Formula, Symmetry, Functional, Result
In4BNP4, Cm, GGA-PBEsol, mean nearest-neighbour (NN) separation for indium 2.378 angstrom
intermetallic Sr2Zn2InGa5, C2, r²SCAN, mean nearest-neighbour (NN) separation for indium 2.711 angstrom; mean nearest-neighbour (NN) separation for gallium 2.576 angstrom
InGa5N3PAs2, Cm, r²SCAN, mean nearest-neighbour (NN) separation for indium 2.170 angstrom; mean nearest-neighbour (NN) separation for gallium 2.062 angstrom